Calculated properties

Mo₅Pt₄ (110) (I4/mmm, No. 139), 5.9 Å film by r²SCAN -> mean distance to the nearest neighbour 2.657 Å, distance between the film's outermost nuclei 3.782 Å, shortest distance between two atoms 2.593 Å
La₃RuSn, slab model of the (010) surface, about 7 Å thick (on the ordered crystal's own axes), with Lu for the outermost La by GGA-PBEsol -> mean distance to the nearest neighbour 2.571 Å, height between the outermost atoms 5.615 Å, distance from a replaced site to the nearest atom of the rest of the film 2.656 Å
RbLiCl2 (Cmcm), (100) surface, 8.2 Å film by HSE -> mean distance to the nearest neighbour 2.543 Å, distance between the film's outermost nuclei 6.825 Å, shortest distance between two atoms 2.244 Å
Y₂CuAs₂, slab model of the (112̄0) surface, about 8 Å thick (on the ordered crystal's own axes), with Ag for the outermost Cu by GGA-PBEsol -> mean distance to the nearest neighbour 2.637 Å, height between the outermost atoms 6.939 Å, distance from a replaced site to the nearest atom of the rest of the film 2.561 Å